Within HSE06 ΔSCF on r2SCAN+rVV10 geometries, a C atom (in C5H2F6O2; bonded to 2 C and O) of reacted hexafluoroacetylacetone (enol) (turned into C6H5F6O2 (with CH3 from the slab, on Si)) on amorphous SiO2 surface with Si-CH3 species at an areal density of 4.1 nm⁻² (coverage 0.69 per nm²) (remark: not checked against measurements; one small patch, and a learned potential made the glass; other products may be lower) is found to have a C 1s core-level shift vs. gas-phase hexafluoroacetylacetone (reference C bonded to O and 2 C, 1.31, 1.36 and 1.52 Å from its non-H neighbours) of -2.33 eV.